Simulation summary

GaAuZr$_{2}$ (space group P4/mmm)
functional: PBEsol
ρ(300 K): 28.3 uOhm cm